We ran r2SCAN+rVV10 on Rb5AuI4 (I4/mmm, no. 139) and found that its effective hole mass parallel to the ab plane is 2.2 m_0.
We ran r2SCAN+rVV10 on C9H16CuN2O7 (P-1, no. 2) and found that its calculated smallest direct band-gap energy E_g,dir is 2.07 eV.